Calculated properties

r²SCAN run on Fe₂ZrO₅ (iron zirconium oxide) (No. 63), neutral O vacancy defect (Vac_O) (next to 3 Fe and 1 Zr), 48-atom simulation cell finished: average outward relaxation of the first-neighbor shell around the defect = 0.119 Å, maximum host-atom displacement = 0.173 Å
r²SCAN run on intermetallic Ti₄CuAl₃ (No. 160) finished: average DOS within approximately ±0.2 eV of the Fermi level = 0.734 states/eV per atom
LDA run on ScInS3 (Cmc21), sheet, 2 layers finished: cleaving energy = 0.20 J m⁻²
r²SCAN run on intermetallic IrRh₇ (No. 225) finished: average DOS within approximately ±0.4 eV of the Fermi level = 1.286 states/eV per atom